| formula | symmetry | system | method | remark | result |
|---|---|---|---|---|---|
| amorphous InGaZnO4 | - | O atom (bonded to 3 Ga and 1 Zn; to 2 Ga and 1 Zn without the defect; 2.57 Å from the defect) at an O vacancy holding one H (charge +1; as H on metal; the missing O was bonded to 1 Ga and 2 Zn; nearest metals Zn at 1.9 Å, Zn at 2.1 Å, Ga at 2.1 Å, Zn at 2.8 Å and In at 3.3 Å) | LAK on r²SCAN geometries | such values missed their lab check; a learned potential made the glass; includes a lasting rearrangement of the glass | nuclear quadrupole coupling constant C_Q of ¹⁷O 2.42 MHz |
| bixbyite In2O3 | - | interstitial magnesium atom, charge +2, no free-carrier scattering, 1e20 defects/cm³ | r²SCAN + T-matrix and Boltzmann transport | this method missed its lab check on dopants that give free carriers; the defect's scattering is probably a little low | average phonon-defect scattering rate at 0.5 THz due to force-constant changes only 0.021 ns⁻¹; average phonon-defect scattering rate at 1 THz due to force-constant changes only 0.43 ns⁻¹; average phonon-defect scattering rate at 1.5 THz due to force-constant changes only 3.0 ns⁻¹; average phonon-defect scattering rate at 2 THz due to force-constant changes only 14 ns⁻¹; average phonon-defect scattering rate at 3 THz due to force-constant changes only 90 ns⁻¹; average phonon-defect scattering rate at 4 THz due to force-constant changes only 110 ns⁻¹ |
| reaction Rh(cod)(Cp)* → Rh(cyclo[CH2CH2CHCHCH2CHCHCH])(Cp)* + H* on Rh(111) precovered with 5.1 O per nm² | - | 1.57 nm² cell, cod: 1,5-cyclooctadiene | optB88-vdW//rev-vdW-DF2 | the same calculation in rev-vdW-DF2 missed its lab check on clean surfaces' barriers | reaction barrier measured from the adsorbed reactant 0.60 eV; transition-state energy relative to that on the clean surface, both referenced to the gas phase -0.18 eV |
| gaseous RhMe(CO) | - | name: carbonyl(methyl)rhodium | ωB97M-V without VV10//ωB97X-D3(BJ) | - | dipole moment 2.87 D |
| Si2N2O | Cmc21 | F on O's site next to a vacancy of Si, charge -2, spin 1/2, about C1 symmetry, nucleus: Si with 3 N at 1.63 to 1.79 Å and 1 O at 1.66 Å, 4.46 Å from the atom with the most spin | r²SCAN on HSE06 geometries | the isotropic part lacks core polarization | Fermi-contact hyperfine coupling a for silicon-29 -9.85 MHz; ²⁹Si dipolar hyperfine coupling T (A∥ = a_iso + 2T) -1.47 MHz |
| diamond (C) | - | substitutional silver | HSE06 hybrid DFT | - | r_min(Ag–C), charge state q = +2 1.89 Å; Ag dopant offset from the lattice site at q = +2 0.07 Å; r_min(Ag–C), charge state q = +1 1.88 Å; Ag dopant offset from the lattice site at q = +1 0.06 Å; r_min(Ag–C), charge state q = 0 1.89 Å; Ag dopant offset from the lattice site at q = 0 0.00 Å |
| amorphous mixed oxide of indium, gallium and zinc in the atomic proportions 5:1:3 | - | O atom (of a hydroxyl; neighbours In at 2.18 Å (which has 6 O), In at 2.19 Å (6 O), In at 2.27 Å (5 O); H at 0.984 Å; 0.98 Å from the defect) at interstitial H (charge +1; as a hydroxyl; nearest metals In at 2.3 Å, In at 2.5 Å, In at 2.6 Å, Ga at 2.6 Å and In at 3.2 Å) | r²SCAN with a full core hole | such values missed their lab check; a learned potential made the glass | oxygen K-edge absorption threshold shift ΔE relative to the same atom in the absence of the defect 2.24 eV; O K-edge absorption centroid shift relative to the same atom without the defect 0.92 eV |
| CO2* on Al/Sc-terminated Al3Sc(111) | - | - | detailed balance with unit sticking on rev-vdW-DF2 | this method missed its lab check on binding energies | log10(k_des/s⁻¹) at 200 °C 3.9; log10(k_des/s⁻¹) at 300 °C 6.1; log10(k_des/s⁻¹) at 400 °C 7.7 |
| Ca-substituted perovskite SrTiO3 (1 Ca on Sr sites per 8 formula units) | - | stress-free, space group P1, pseudocubic axes a ≤ b ≤ c | DFT (PBEsol) | not checked against measurements; functionals disagree on whether it's polar; omits the quantum motion that keeps real SrTiO3 non-polar; includes local shifts around the defects | site-averaged Ti polar displacement δa 0.055 Å; site-averaged Ti polar displacement δb 0.057 Å; average polar displacement of Ti along c 0.012 Å |
| gas-phase reaction BiH2(NEt2) → BiH + HNEt2 | - | - | transition-state theory on ωB97M-V//PBE0-D3(BJ) | not checked against measurements; the products need a change of spin | log10 of the high-pressure-limit unimolecular rate constant k∞ in s⁻¹ at 200 °C -2.0; log10 of the high-pressure-limit unimolecular rate constant k∞ in s⁻¹ at 300 °C 0.7; log10 of the high-pressure-limit unimolecular rate constant k∞ in s⁻¹ at 400 °C 2.5 |
| orthorhombic-phase Hf0.5Zr0.5O2 layer contacted on both sides by tungsten (001) | - | mean line of the regular O atoms 3 to 5.5 Å from the metal in the orthorhombic Hf0.5Zr0.5O2 in a stack | LAK ΔSCF on r²SCAN geometries | one small model of the interface; the oxide's binding energies are probably too high | O 1s core-level binding energy referenced to EF and calibrated against one experimental peak 531.06 eV |
| dissociative attachment process e + AlHFCl → Cl⁻ + AlHF in the gas phase | - | - | PBE0-D3(BJ)//ωB97X-D3(BJ) | not checked against measurements | thermochemical reaction threshold ΔE(0 K) 1.44 eV |
| baddeleyite (ZrO2) | - | pair made of interstitial oxygen and an interstitial hydrogen atom, charge 0, spin 1/2, about C1 symmetry, nucleus: O with 1 O at 2.04 Å, 3 Zr at 2.20 to 2.22 Å and 1 H at 2.31 Å, with the most spin | PBEsol on HSE06 geometries | this charge is never the stable one | a_iso(¹⁷O) -28.1 MHz; ¹⁷O anisotropic HFCC A_aniso (A∥ = A_iso + 2A_aniso) -93.9 MHz; ¹⁷O nuclear quadrupole coupling e²Qq/h -8.07 MHz; atomic spin population (Voronoi partitioning) 0.585 electrons |
| gaseous Hf(NCO)2⁻ | - | doublet, anion of: bis(isocyanato)hafnium | ωB97X-D3(BJ) | - | Hf Hirshfeld charge 0.01 e; Hirshfeld charge on each isocyanato ligand -0.50 e; Hirshfeld spin population on the Hf atom 0.98; Hirshfeld spin population on each isocyanato ligand 0.01 |
| gas-phase reaction SiCl3(CH2CH2CH3) + Si(OOH)(OSiH3)3 → Si(OSiH3)3(OOSiCl2(CH2CH2CH3)) + HCl | - | second reactant: a molecular model of a hydroperoxide; surface modeled: silica | ωB97M-V//ωB97X-D3(BJ) | not checked against measurements | enthalpy of activation at 298 K (singlet pathway, from separated reactants) 81.1 kJ/mol |
| one adsorbed Pt atom on an Ag(111) substrate | - | - | RPBE | the same calculation in r2SCAN+rVV10 missed its lab check on barriers | hopping diffusion barrier E_hop along the lowest-barrier direction 0.044 eV |
| Al3 Au1 La1 | I4mm | r2SCAN structure | PBEsol + Boltzmann transport with a constant mean free path | the same calculation in r2SCAN missed its lab check | Hall carrier density at 295 K from the absolute value of the average Hall coefficient 1.61 ×10²² cm⁻³; Hall-effect mobility at 295 K per nm of carrier mean free path 1.72 cm² V⁻¹ s⁻¹ |
| h-BN | P63/mmc | pair made of an interstitial hydrogen atom and a boron vacancy defect, at the measured lattice, charge 0, spin 1, about C2v symmetry, nucleus: B with 3 N at 1.44 to 1.45 Å, 3.7 Å from the atom with the most spin, mean of 2 alike | HSE06 hybrid DFT | - | ¹¹B nuclear quadrupole coupling eQV_zz/h 3.70 MHz; η_EFG 0.03; atomic spin population (Voronoi partitioning) 0.008 electrons; PAW-sphere s spin population of the atom 0.002 electrons; integrated p spin density inside the atomic PAW sphere 0.006 electrons |
| elementary step C2H2_ad → 2 CH_ad on Si-terminated Mo3Si(110) | - | - | rev-vdW-DF2 | not checked against measurements | ΔE_rxn (species adsorbed separately) 0.38 eV |
| amorphous SiO2 with 4.1 OH per nm² | - | reaction O-H* + MoO2Br2 → O-MoO2Br* + HBr at a full inhibitor layer of acetic acid (bound by AcOH + OH* → C2H3O2* + H2O; 3.4 per nm²), 1.45 nm² cell | rev-vdW-DF2//r²SCAN+rVV10 | not checked against measurements; one patch of a glass that a learned potential made; the slab has a lower form | saddle-point energy relative to the isolated reactants 0.83 eV; surface reaction barrier starting from the adsorbed state 1.49 eV; transition-state energy difference between the inhibited and uninhibited surfaces (inhibited − uninhibited, each at its best site) 0.68 eV; reaction energy with the products still adsorbed, referenced to the separated reactants -0.14 eV; E(separated products) − E(separated reactants) 0.19 eV |
| amorphous In-Ga-Zn oxide (In:Ga:Zn = 1:1:4) | - | Zn atom (bonded to 4 O at 1.91 to 2.04 Å) (the lower in coupling of 2 such), defect-free, quenched sample 3 | HSE06 on r²SCAN geometries | such values missed their lab check; a learned potential made the glass | ⁶⁷Zn quadrupolar coupling constant C_Q 14.7 MHz |
| bare Ru(0001) | - | reaction RuCpEt(CO)2 → Ru(C5H5)Et(CO)* + CO* (RuCpEt(CO)2 = dicarbonyl(cyclopentadienyl)(ethyl)ruthenium) at a full inhibitor layer of (dimethylamino)trimethylsilane (bound by SiMe3(NMe2) → SiC5H14N* + ½ H2; 1.9 per nm²), 1.57 nm² cell | r²SCAN+rVV10 | the inhibitors move aside, over an unknown barrier | reacting Ru-C distance at the transition state (shorter of two) 1.87 Å; longer forming-or-breaking Ru-C distance at the TS 2.42 Å |
| Zr in place of one Ni atom 4.0 Å below the Ni/Si-terminated NiSi(111) surface | - | axes b < a < c | BEEF-vdW on rescaled rev-vdW-DF2 geometries | the same calculation in rev-vdW-DF2 missed its lab check on pure metals; metastable, as a structure with a displaced host atom lies lower | energy to replace one nickel atom with zirconium, using solid zirconium and ferromagnetic solid nickel as reservoirs 1.81 eV |
| polar o-HfO2 with 6.25% of the cations replaced by Er and 1.56% of the O sites left vacant as compensation | - | (001) film at -2% biaxial strain, one quasi-random Hf30Er2O63 cell, single domain, axis 1 the long one and 3 along the polarization as counted from fluorite | r²SCAN+rVV10 | not checked against measurements | piezoelectric charge constant d33,f of a clamped film, perpendicular to the film plane -1.94 pm/V |